Simulation summary

Within GGA-PBE, a neutral Ti vacancy (site 1 of 2) in ZrTiN2 [C2/m] (24-atom cell, from the pure elements) (remark: doubtful: it includes the strain energy of another functional's geometry) is found to have a formation energy of 2.41 eV.

A neutral Ge vacancy (site 2 of 2) in Ti4Pt4Ge3Si [Amm2] (24-atom cell, from the pure elements) was studied in GGA-PBEsol, where its formation energy equals 4.05 eV.

A neutral In-on-Al antisite in AlIn2Sb3 [P3m1] (supercell size: 24 atoms, reference: pure elements) was studied in PET-OMat-S (machine-learned potential), where its formation energy equals -0.02 eV.

Within SevenNet-l3i5 (machine-learned potential), a neutral Mo-on-Se antisite in WMoSeTe3 [P3m1] (24-atom cell, from the pure elements) (remark: doubtful: it includes the strain energy of another functional's geometry) is found to have a formation energy of 3.58 eV.

A neutral vacancy on the Ti sublattice (site 1 of 2) in Ti3PbO8 [Cmmm] (supercell size: 24 atoms, reference: pure elements) was studied in WC, where its formation energy equals 15.00 eV.

A neutral vacancy on the Ga sublattice in Al3GaP2Sb2 [P-4m2] (supercell size: 32 atoms, reference: pure elements) was studied in GGA-PBE, where its formation energy equals 1.60 eV.

Within DFT-LDA, the neutral Ir self-interstitial in Pb2Ir2O7 pyrochlore (supercell size: 44 atoms, reference: pure elements) (remark: doubtful: it includes the strain energy of another functional's geometry) is found to have a formation energy of 5.70 eV.

The neutral Y self-interstitial in ZnPtY2 [P4/mmm] (supercell size: 32 atoms, reference: pure elements) was studied in MACE-MPA-0 (machine-learned potential), where its formation energy equals 3.46 eV.